DFT results

Within HSE, the barium aluminum telluride BaAl<sub>2</sub>Te<sub>4</sub> (P4/nbm) is found to have a calculated bandgap of 2.26 eV.
Sr5Si2N6 (C2/c) was studied in r²SCAN, where its heat of formation equals -1.20 eV/atom.
RbMnF<sub>4</sub>·H<sub>2</sub>O (C2/c) was studied in r2SCAN+U, where its crystallographic density D<sub>x</sub> equals 3.41 g cm⁻³ and its energy above the lowest-energy combination of other phases equals -1 meV/atom.
Cs<sub>3</sub>SiF<sub>7</sub> (P4/mbm) was studied in r²SCAN, where its net magnetization equals 0.00 μ_B/atom.
Within diffusion Monte Carlo on cohesion (with LDA's fixed nodes, against r2SCAN), strontium iodide (Pnma) is found to have a cohesive energy correction ΔE<sub>coh</sub> from diffusion quantum Monte Carlo of 0.09 eV/atom.
anti-Ruddlesden-Popper Sr<sub>4</sub>Sb<sub>2</sub>O (I4/mmm) was studied in HSE, where its calculated min. direct gap equals 1.71 eV.
Within r²SCAN, the (011) surface plane of cobalt gallium germanide Co<sub>3</sub>Ga<sub>2</sub>Ge<sub>2</sub> (Immm) is found to have a surface formation energy of 1.31 J/m2.
Within GGA-PBEsol, the (211) surface of Fe3B2 (P4/mbm) is found to have a surface formation energy of 2.75 J/m2.
Within r²SCAN, Sc2Rh5BeB2 (P4/mbm) is found to have a rigidity modulus of 98 GPa and an E-modulus of 254 GPa.
Within HSE, In<sub>2</sub>BiSe<sub>4</sub>I (Pnma) is found to have a calculated min. direct gap of 2.19 eV.
Within r²SCAN, ScInB<sub>2</sub>O<sub>6</sub> (R-3) is found to have an average volume per atom of 10.2 Å^3/atom.
the zinc chromium fluoride ZnCr<sub>2</sub>F<sub>12</sub> (P-1) was studied in HSE, where its calculated bandgap equals 2.75 eV.
barium monoferrite (Cmc2<sub>1</sub>) (element: Fe) was studied in PBEsol+U+V (U and V by linear response), where its highest PBEsol+U+V on-site magnetic moment equals 3.58 μ_B.
intermetallic Ti<sub>3</sub>Mn<sub>2</sub>Hg (P4/mmm) was studied in r²SCAN, where its highest magnetic moment on any atom equals 2.89 μ_B, its μ_0M_s equals 0.00 T, its absolute DOS spin polarization at E<sub>F</sub> equals 0.00 % and its energy of the lowest non-ferromagnetic order relative to the ferromagnetic state equals -43 meV per magnetic atom.
CdAlSbTe (R3m) was studied in derived from G0W0@HSE06, where its E<sub>g</sub>(G0W0) − E<sub>g</sub>(HSE06) equals 0.35 eV.
the rubidium nitride RbN<sub>2</sub> (Immm) was studied in r²SCAN, where its net magnetization equals 0.00 μ_B/atom.
The (112) surface of HfVGe (I4/mmm) was studied in r²SCAN, where its surface formation energy equals 1.98 J/m2.
The (10-10) surface plane of Ba<sub>3</sub>P<sub>6</sub>O<sub>6</sub>N<sub>8</sub> (P-3) was studied in r²SCAN, where its ionization energy equals 5.25 eV.
Within GGA-PBEsol, the titanium gallium carbide Ti<sub>6</sub>Ga<sub>2</sub>C (P4/mmm) is found to have a net magnetization of 0.00 μ_B/atom.
LiH<sub>3</sub>As<sub>2</sub>O<sub>7</sub> (P-1) was studied in r²SCAN, where its average volume per atom equals 12.0 Å^3/atom.
Within PBEsol+DMFT at 600 K with a fixed double counting, the molybdenum nickel carbide Mo<sub>3</sub>Ni<sub>3</sub>C (Fd-3m) is found to have a smaller of the magnetic-ion shares of the valence and conduction band edge states in DMFT, taken as 0 when no gap exists or a wide band sets it of 0.00 %.
The (010) surface plane of InAsS<sub>3</sub> (Cmc2<sub>1</sub>) was studied in r2SCAN+rVV10, where its ionization energy equals 6.02 eV.
Within GGA-PBEsol, CeCrN2 (Pnma) is found to have a bulk modulus K of 208 GPa.
Within r²SCAN, the zirconium titanium antimonide ZrTiSb (I4/mmm) (ISPIN = 1) is found to have a rigidity modulus of 51.2 GPa and an E-modulus of 135 GPa.